Computed values

Compound & Space group & Case & Functional & Remark & Surface energy per unit area [J m-2] & measured \\
\hline
CdMnZnTe3 & Imm2 & (010) surface, 8.8 Å film & PW91+U & doubtful: it includes the strain energy of another functional's geometry & 0.25 & - \\
cobalt metal(111) surface & #225 & film 10.0 angstroms in thickness & WC & doubtful: it includes the strain energy of another functional's geometry & 3.13 & Co (Fm-3m): mean surface energy = 2.282 J/m² (high temperature, near melting point) \\